[binary-encounter-Bethe (BEB) theory on G0W0 levels//ωB97X-D3(BJ)] gaseous Sn(SH), name: (sulfanyl)tin (remark: not checked against measurements): total EI cross section (8 eV) = 0.262 Å², total EI cross section (10 eV) = 0.861 Å², total EI cross section (12 eV) = 2.09 Å², total EI cross section (15 eV) = 3.80 Å², total EI cross section (20 eV) = 6.19 Å², total EI cross section (30 eV) = 8.65 Å²
[LAK on r2SCAN geometries] amorphous 1:2:1 indium-gallium-zinc oxide, O atom (bonded to 1 In and 2 Ga; 2.46 Å from the defect) at an O vacancy (charge 0; the missing O was bonded to 2 Ga and 1 Zn; nearest metals Zn at 1.6 Å, Ga at 1.7 Å, Ga at 2.3 Å, Ga at 2.8 Å and Zn at 3.7 Å) (remark: such values missed their lab check; a learned potential made the glass): C_Q (e²qQ/h) of ¹⁷O = 4.87 MHz
[ωB97X-D3(BJ)] gas-phase oxidative addition Mo(EtCp)2 + SiH4 → MoH(EtCp)2(SiH3) (remark: spin-contaminated): molar activation entropy from infinitely separated reactants along the singlet reaction path at 1 bar and 298 K = -150.7 J/(mol K), ZPE(TS) − ΣZPE(isolated reactants) for the singlet path = 4.5 kJ/mol
[HSE06-D3(BJ)//r2SCAN+rVV10 with a ωB97M-V cluster correction] (0001) surface of β-Si3N4 covered with NH2 (6.0 nm⁻²) and NH (6.0 nm⁻²), reaction N-GaMe2* + N2H4 → N-GaMe(NHNH2)* + CH4 (co-reactant's ligand exchange; following N-H* + GaMe3 → N-GaMe2* + CH4; the grafted Ga is bonded to one N and one NH2 of the surface), simulation box cross-sectional area: 1.50 nm2 (remark: r2SCAN+rVV10 missed its lab check on barriers): intrinsic activation energy (adsorbed state to transition state) = 1.69 eV, relative energy of the TS (separated reactants = 0) = 1.16 eV, reverse activation barrier from an intermediate = 2.15 eV
[r2SCAN+rVV10] hydroxylated anatase TiO2(001) with 4.7 terminal OH/nm², reaction (O)2Ti(NMe2)2* + H2O → (O)2Ti(NMe2)(OH)* + HNMe2 (co-reactant's ligand exchange; following O-H* + Ti(NMe2)4 → O-Ti(NMe2)3* + HNMe2 and then O-H* + O-Ti(NMe2)3* → (O)2Ti(NMe2)2* + HNMe2; the grafted Ti is bonded to two O of the surface), slab model with a 1.28 nm² lateral cell (remark: other bonds change too; the starting fragment isn't quite the equation's): ZPE(TS) − ZPE(adsorbed state) = -0.04 eV, ZPE correction to the adsorption energy of the unreacted adsorbed state = 0.11 eV
[ωB97M-V//r2SCAN+rVV10] clean amorphous Al2O3 surface, reaction AlCl3(PMe3)* + 3 H* (on O) → Al vacancy holding 3 H + AlCl3(PMe3)(g) at a top Al atom (originally bonded to 3 O), periodic surface cell, 1.11 nm² in area (remark: not checked against measurements; a state may be metastable; one patch of a glass that a learned potential made): desorption energy (E_des) of the etch product = 2.72 eV
[RPBE//rev-vdW-DF2] reaction NbH3Cp2(g) + 4 SiH3Cl(g) → NbSi2(s) + 2 CpH(g) + 2 SiH2Cl2(g) + 9/2 H2(g) (remark: this method missed its lab check, putting depositions too far uphill): ΔEel for the reaction = -0.94 eV, reaction Gibbs energy at 200 °C with all gaseous species at partial pressures of 1 bar = -2.98 eV, reaction Gibbs energy at 300 °C with all gaseous species at partial pressures of 1 bar = -3.39 eV, reaction Gibbs energy at 400 °C with all gaseous species at partial pressures of 1 bar = -3.80 eV
[r²SCAN] regular As-As bond with added H and F near the interface of Al2O3 on As-terminated In0.5Ga0.5As(001), 1.2 Å deep in In0.5Ga0.5As, interface 1, top As-terminated In0.5Ga0.5As(001)/Al2O3 interface (remark: one site in one model; includes a wider rearrangement of the stack; not checked against measurements): Eb relative to isolated H and F atoms (positive if bound), charge state q = +1 before and after binding = 6.58 eV, Eb relative to isolated H and F atoms (positive if bound), charge state q = 0 before and after binding = 7.77 eV, binding energy (positive if bound) relative to a free H atom and a free F atom (Fermi level at the VBM of In0.5Ga0.5As) = 7.77 eV, binding energy (positive if bound) relative to a free H atom and a free F atom (Fermi level at mid-gap of In0.5Ga0.5As) = 7.77 eV, binding energy (positive if bound) relative to a free H atom and a free F atom (Fermi level at the CBM of In0.5Ga0.5As) = 7.77 eV
[HSE06] β-gallium oxide [C2/m, #12], substitutional Ca on the Ga site adjacent to substitutional Sn on the Ga site, charge +1, spin 1/2, on the Ga site with 6 O at a mean 2.00 Å and the Ga site with 6 O at a mean 2.00 Å, about C1 symmetry, nucleus: Ga with 6 O at 1.94 to 2.08 Å, 4.38 Å from the atom with the most spin (remark: the isotropic part lacks core polarization): A_iso(⁶⁹Ga) = -9.97 MHz, dipolar hyperfine coupling T(⁶⁹Ga) (A∥ = A_iso + 2T) = 0.80 MHz
[LAK on r2SCAN geometries] amorphous 1:3:6 indium-gallium-zinc oxide, O atom (bonded to 2 In and 2 Zn; 3.31 Å from the defect) at an O vacancy (charge +2; the missing O was bonded to 2 Ga and 1 Zn; nearest metals Ga at 1.8 Å, Zn at 1.9 Å, Ga at 2.7 Å, In at 3.1 Å and Zn at 3.1 Å) (remark: such values missed their lab check; a learned potential made the glass): C_Q (e²qQ/h) of ¹⁷O = 3.29 MHz
[RPBE//rev-vdW-DF2] the reaction CH3CH2CH* → CH3CH2C* + H* on Al-terminated Ni2Al3(10-11) (remark: not checked against measurements): ΔrE for separately adsorbed species = -0.22 eV
[DD-RSH-CAM] Ga3AlP4 (gallium aluminum phosphide) [P-43m, #215], substitutional W on the Ga site, chemically ordered alloy: ZPL position for hole capture by a center of charge 0 = 1.29 eV, relaxation energy for hole capture in charge state 0 = 0.11 eV, luminescence peak if a centre of charge 0 captures a hole radiatively = 1.18 eV, emission FWHM at 300 K for hole capture in charge state 0 = 0.18 eV